Calculated properties

[RPBE on r²SCAN geometries] hexagonal VN (vanadium(III) nitride) [P-6m2, #187], Ga diffusing by the vacancy mechanism, at a V lattice site with a paired V vacancy, rich limits bounded by the pure elements or by spontaneously forming vacancies, no competing compounds included (remark: the same calculation in r2SCAN missed its lab check; a structure wasn't relaxed in its final electronic state; diffusion in real samples may be far faster): activation energy of diffusion with equilibrium vacancies, V-rich = 5.99 eV, activation energy of diffusion with equilibrium vacancies, N-rich = 4.04 eV
[RPBE//r²SCAN+rVV10] initially clean NiSi(010) (Pnma setting, b the shortest axis) after adsorption of 10.6 O/nm², removal of one surface atom as NiO(g), simulation cell with a 1.13 nm² cross-section parallel to the surface (remark: not checked against measurements; a rebuilt layer, which a real surface needn't reach; an upper bound; the starting surface has a lower form): lowest removal energy found among the sites, with any ligands supplied by the surface = 6.98 eV
[DLPNO-CCSD(T)/CBS//B3LYP-D4 plus ωB97M-V/SMD solvation] Si-Si scission of SiF3-SiH2PH2 by HF2⁻, aqueous phase, P:Si cluster model, with 3 extra explicit water molecules and 1 M etchant, via an associative route (remark: this method missed its lab check; no saddle was found, so a constrained structure stands in for it): free energy of the Si–F bond-forming transition state TS1 relative to the isolated reactants at 25 °C = 30.3 kJ/mol
[rev-vdW-DF2] AlN(10-10) passivated with one NH2 group on every outermost Al and one H atom on every outermost N, band of the Al-N stretch of NH2 bonded to Al and Hf (one mode per cell) at the reacting site after the step N-H* + Hf(NMe2)4 → N-Hf(NMe2)3* + HNMe2, cell covering 0.9 square nanometres (remark: the product may have lower forms): d_avg of the bonds involved in the stretching mode = 1.884 Å
[r²SCAN ΔSCF on r²SCAN+rVV10 geometries] clean, distorted cubic TaN(100) surface, surface Ta atom (bonded to H and 5 N; 0.5 Å below the adsorbate-free surface's top heavy atom) beside reacted HI (split into I (on Ta) and H (on Ta)), coverage 0.65 × 10¹⁴ cm⁻² (remark: its lab check passed, but had no case like this; the thin slab distorts; the surface is metastable, as it has a lower form; the slab is probably too thin, so it may be 0.4 eV off; other products may be lower): Ta 4f7/2 relative binding energy (substrate line set to zero) = -0.17 eV, initial-state component of the Ta 4f7/2 binding energy shift with respect to the substrate line = -0.34 eV, core-hole screening contribution to the Ta 4f7/2 BE shift relative to the substrate signal = 0.17 eV
[RPBE//rev-vdW-DF2] atomic H adsorbed on Ru(0001) precovered with 1.3 cod per nm², 1.59 nm² cell, cod: 1,5-cyclooctadiene (remark: the same calculation in rev-vdW-DF2 missed its lab check on clean surfaces): E_f [reference species: H2(g)] = -0.46 eV
[PBEsol ΔSCF on HSE06 geometries] pseudomorphic Si0.5Ge0.5 layer on the Si(001) substrate, Ge atom (bonded to 1 Si at 2.43 Å and 2 Ge at 2.46 to 2.61 Å; 2.0 Å from the defect's centre; 4.9 Å into the Si0.5Ge0.5 from the interface) at a Si vacancy (charge -1; spin moment 1 μB; 3.5 Å into the Si0.5Ge0.5 from the interface) in a stack (remark: atoms' shifts narrowly missed their lab check; one small model of the interface): initial-state Ge 2p binding energy shift relative to the same atom in the defect-free structure = -0.11 eV
[r²SCAN+rVV10] rutile TiO2 with 2 Ti replaced by Sc and 1 oxygen vacancy in a supercell of 8 formula units, coherent epitaxial (101) film on IrO2, most stable of the arrangements tested, P1 structure, in the ideal rutile frame (remark: not checked against measurements; the film keeps a shear from its dopants' order; undoped rutile TiO2 comes out much too soft; includes local shifts around the defects): ionic polarization calculated from formal charges = 7.0 μC cm⁻²
[r²SCAN] amorphous ternary oxide containing gallium and zinc in a mole ratio of 1 to 5, Zn atom (bonded to 4 O; 2.56 Å from the defect) at interstitial H (charge -1; as a hydroxyl; nearest metals Zn at 2.3 Å, Zn at 2.4 Å, Zn at 2.6 Å, Ga at 2.6 Å and Zn at 2.6 Å) (remark: such values missed their lab check; a learned potential made the glass; metals trap two of the electrons, and in HSE06 such forms are almost never as stable as charge +1; includes a lasting rearrangement of the glass): nuclear quadrupole coupling constant C_Q of ⁶⁷Zn = 21.3 MHz, η (EFG) = 0.32
[r²SCAN ΔSCF on r²SCAN+rVV10 geometries] bare TiN(100), surface Ti atom (bonded to 5 N, and to I of the adsorbate; level with the adsorbate-free surface's top heavy atom; one of 4 alike) beside intact adsorbed SiI4, coverage 0.86 per nm² (remark: its lab check passed, but had no case like this; partly dissociated, with a bond stretched by over 18%; at best metastable, as a reacted form is lower): Ti 2p3/2 relative binding energy (substrate line set to zero) = 0.34 eV, initial-state component of the Ti 2p3/2 binding energy shift with respect to the substrate line = 0.43 eV, core-hole screening contribution to the Ti 2p3/2 BE shift relative to the substrate signal = -0.09 eV
[PBE0-D3(BJ)/SMD//B3LYP-D4 with no outer waters] aqueous conversion of [TaO(C5H7O2)2(OH)] (distorted octahedral, singlet, ligand bound by 4 carbonyl O) to [Ta(C5H7O2)2(OH)3] (capped octahedral, singlet, ligand bound by 4 carbonyl O), balanced by liquid water; ligand, in any protonation state: acetylacetonate (remark: not checked against measurements): ΔG° at 25 °C = 27.8 kJ/mol
[ωB97M-V/SMD//B3LYP-D4] hydrolysis of the Si–N bond in the silicon nitride cluster model SiF3-N(SiH3)2 by water in aqueous solution, associative mechanism, in pure water, 2 extra water molecules treated explicitly (remark: this method missed its lab check): Int3 adduct free energy vs. free reactants (25 °C) = 14.8 kJ/mol, free energy of TS4 (2 hydrogen transfers) relative to the isolated reactants at 25 °C = 39.0 kJ/mol, ΔG for forming the fourth intermediate, an adduct, from the isolated reactants at 25 °C = 6.2 kJ/mol, Gibbs free energy of the fifth transition state (Si–N bond cleavage) relative to the separated reactants at 25 °C = 9.8 kJ/mol, ΔG(separated reactants → product complex) at 25 °C = -17.8 kJ/mol
[r²SCAN+rVV10] amorphous GeSe2, one Kr atom, at one cell's bottleneck, centred 2.55 Å from the nearest atom of the undisturbed glass, closest contact Kr to Se 3.06 Å (remark: a learned potential made the glass): jump length across the barrier = 5.5 Å, maximum displacement of any glass atom between the initial and final states of the hop = 1.1 Å, barrier height of that single hop above the higher of its two minima, at coarser numerical settings = 0.45 eV, energy barrier for that single jump from its lower-energy side at coarser settings = 1.21 eV
[PBEsol at r²SCAN's lattice] beta-gallium sesquioxide, N substituting for O, charge +1, at a 3-fold site of O, Cs symmetry, atom: the defect's N, with 1 O and 3 Ga as neighbours: Einstein wavenumber ν̃_E in the stiffest direction with the remaining atoms held fixed = 634 cm-1
[CCSD(T)//ωB97X-D3(BJ)] the gas-phase dissociative ionization e⁻ + Ru(allyl)Br(CO) → Ru(allyl)Br⁺ + CO + 2 e⁻ (remark: not checked against measurements; some of this molecule's thresholds have a large triples correction; a ground state's spin is unsure): minimum energy thermochemically required for the reaction at 0 K = 10.02 eV
[RPBE on rescaled r²SCAN geometries] cubic OsSi (osmium monosilicide) [Pm-3m, #221], isolated [111] nanowire with a diameter of 0.87 nm, made, periodic Os12Si12 cell of 24 atoms, current parallel to the wire, at 300 K (remark: not checked against measurements): ballistic conductance Gb = 7.39 G₀, ballistic conductance per unit area = 0.937 ×10¹⁵ S/m², ratio of ballistic conductance per cross-sectional area to that of the bulk = 1.89, (σ/τ)/(σ/τ)_bulk at equal constant τ = 0.688
[CCSD(T)//ωB97X-D3(BJ)] the gas-phase protolysis WF4I2 + HI → WF3I3 + HF (remark: the same calculation in ωB97M-V missed its lab check on activation energies; its basis overbinds saddles with such heavy atoms, so the barrier is probably too low): ΔH‡ (298 K, singlet path, vs. separated reactants) = 108.6 kJ/mol
[r²SCAN molecular dynamics] hydroxylated monoclinic HfO2(-111), with 2.3 terminal OH, 2.3 bridging OH and 2.3 H2O per nm², one impact of a neutral 50 eV Ar atom, incident at 0° to the surface normal, trajectory 1.16 Å from H (height 0.2 Å above the top) and 1.18 Å from O (depth 0.3 Å below the top), 0 K slab (remark: not checked against measurements; a longer run might end differently; one trajectory, not a mean): number of slab bonds broken and not re-formed between the remaining atoms after relaxation = 4, number of bonds formed in the slab between the remaining atoms after relaxation = 4
[r²SCAN] MgZnO2 (Pmc21) with Si on 12.5% of the Zn sites (2.6×10²¹ cm⁻³), ordered alloy, periodic array of neutral dopants, at the undoped r2SCAN lattice, site symmetry m, no spin-orbit coupling (remark: not checked against measurements; the host is distorted throughout the cell): calculated second in-gap impurity band from the bottom, centroid E − E_VBM = 2.37 eV, calculated lower edge of the second-lowest in-gap impurity band relative to the valence band maximum = 1.75 eV, calculated E_top of the second-lowest in-gap impurity band − E_VBM = 2.56 eV, filling of the second-lowest impurity band in the gap = 100 %, share on Si of the second-lowest impurity band in the gap = 2 %, fraction on the neighbours of Si of the second-lowest impurity band in the gap = 3 %
[r²SCAN+rVV10] tetragonal (P42/nmc) ZrO2 with Al on 12.5% of the cation sites and compensating vacancies on 3.12% of the O sites, clamped to the polar phase's (001) plane at 0% biaxial strain, in its own lowest orientation, one quasi-random Zr28Al4O62 cell (remark: not checked against measurements; the tetragonal cell is distorted, and is tetragonal only on average): smallest pseudocubic lattice constant = 5.015 Å, intermediate pseudocubic lattice constant = 5.056 Å, length of the longest pseudocubic cell edge = 5.277 Å
[PBEsol on r²SCAN geometries] cubic WN (tungsten mononitride) [Pm-3m, #221], Ta substituting for W, element-rich limits at μi = μi(pure element) or where a vacancy formation energy reaches zero, other compounds neglected (remark: not checked against measurements): solution energy of Ta under W-rich conditions, relative to bulk Ta = -0.95 eV, solution energy of Ta under N-rich conditions, relative to bulk Ta = -2.05 eV
[a mean-field microkinetic model on r²SCAN+rVV10//rev-vdW-DF2 (worse than guessing on published processes)] thermal Cu ALD on a Cu(111) surface with [Cu(Me-amd)]2 as precursor and H2O2 as co-reactant, doses: 10 Pa for 2 s then 100 Pa for 10 s, with 5 s purges, Me-amd: N,N'-dimethylacetamidinate (remark: this model missed its lab check; the precursor already loosens a ligand as it lands; the model has no sink for the precursor's carbon, so any that stays limits growth; saturation is unsure, as dense layers rebuild the surface; unlimited, CVD-like growth from an endless supply of gas): net areal density of Cu atoms added per cycle at 300 °C = 27000 atoms/nm²
[binary-encounter-Bethe (BEB) theory on G0W0 levels//ωB97X-D3(BJ)] gaseous SiHF2, name: difluorosilyl radical (remark: not checked against measurements): total electron impact ionisation cross-section at 70 eV = 5.17 Å², total electron impact ionisation cross-section at 100 eV = 5.33 Å², total electron impact ionisation cross-section at 200 eV = 4.63 Å², total electron impact ionisation cross-section at 500 eV = 2.94 Å², total electron impact ionisation cross-section at 1000 eV = 1.84 Å²
[rev-vdW-DF2] CH3CH(CH3)NC(CH3)N adsorbed on Al/Cu-terminated θ-CuAl2(101): Bader charge on the adsorbate (net) = -1.60 e, work function change upon adsorption at one adsorbate per 1.41 nm² = -0.75 eV, harmonic ν_max of the adsorbate = 3048 cm-1
[RPBE//rev-vdW-DF2] reaction cyclo[CH2CH2CH2CHCH]* → cyclo[CH2CH2CHCHCH]* + H* on Mo/N-terminated β-Mo2N(001) (remark: not checked against measurements): reaction energy for separately adsorbed reactants and products = -0.09 eV
[r²SCAN+rVV10] a-Si2N2O terminated by NH2 (1.7 nm⁻²), OH (3.4 nm⁻²) and NH (3.4 nm⁻²), F atom (in CF2; bonded to C; one of 2 alike) of reacted CF2 (inserted into a surface Si-N bond), coverage 0.85 × 10¹⁴ cm⁻² (remark: one small patch, and a learned potential made the glass; the surface is metastable, as it has a lower form; other products may be lower): r(F-C) = 1.40 Å, Δz above the uppermost heavy atom of the adsorbate-free surface = -1.2 Å
[r²SCAN+rVV10] near-interface Si dangling bond with one Si–Si and two Si–O back bonds in a stack of SiO2 on Si0.75Ge0.25(110) coherently strained to Si, 1.4 Å into the amorphous SiO2 from interface 1, total charge 0, reaction: Si• + H2S → Si-SH + H (remark: one path at one site in one model; the bonds that change differ from those named; the released atom ends up bonded, not free; may include a change elsewhere in the stack; not checked against measurements): relative energy of the initial state (zero: separated neutral dangling bond and H2S gas molecule) = 0.27 eV, apparent reaction barrier measured from the isolated neutral dangling bond and gaseous H2S = 0.47 eV, ΔEFS vs. DB⁰ + H2S(g) = -1.07 eV
[HSE06 on r²SCAN geometries] In-Ga-Zn oxide (amorphous, 3:1:1 metal atomic ratio), In atom (bonded to 5 O; 3.46 Å from the defect) at interstitial H (charge -1; as H on metal; nearest metals In at 1.8 Å, In at 2.3 Å, In at 2.7 Å, In at 3.0 Å and Ga at 3.2 Å) (remark: such values missed their lab check, which had only other elements; a learned potential made the glass; usually not the lowest form at this charge): ¹¹⁵In nuclear quadrupole coupling constant (C_Q) = -353 MHz
[PBEsol on r²SCAN geometries] tetragonal IrO2 (iridium(IV) oxide) [P4_2/mnm, #136], diffusion of interstitial Sn (remark: not checked against measurements): migration energy along [001] = 0.82 eV, migration barrier in all three dimensions = 1.89 eV, highest saddle-point energy along the Sn diffusion path relative to bulk Sn = 5.48 eV, energy of the true interstitial relative to the lowest-energy configuration, in which it occupies a host site = 0.00 eV, activation energy for migration as a true interstitial, with no stop on a host atom's site = 0.82 eV
[r²SCAN+rVV10] perovskite BaTiO3:Bi,Sc (2 Bi_Ba + 2 Sc_Ti per 8 f.u.), single SQS realization, lattice and atoms fully relaxed at zero pressure, Cm, axes apc ≤ bpc ≤ cpc (remark: not checked against measurements; the cell is polar, so this may be a frozen ferroelectric's response; includes local shifts around the defects): ionic polarization calculated from formal charges = 41.4 μC cm⁻²
[r²SCAN] orthorhombic IrSi (iridium monosilicide) [Pnma, #62], diffusion of interstitial Co, cell setting with b < a < c: net Bader charge of the Co atom in the transition state = -0.03 e, magnetic moment of Co at the transition state = 1.55 μB, relaxation volume at the saddle point = 12.7 Å³, minimum Co-Si distance at the transition state = 2.18 Å, minimum Co-Ir distance at the transition state = 2.42 Å
[LC-ωPBE-D3(BJ)/SMD//B3LYP-D4] aqueous-phase H2O2/NH3 oxidation of the Si–Si bond in a SiH(OH)2-SiH3 cluster representing silicon, stepwise oxidation by 1 molar preassociated etchant with 3 added explicit waters (remark: this method missed its lab check): Gibbs free energy barrier at 25 °C (largest rise from the reactants or any preceding minimum) = 65.1 kJ/mol, log₁₀(k_TST/s⁻¹) per bond (25 °C, [preassociated etchant] = 1 M) = 1.4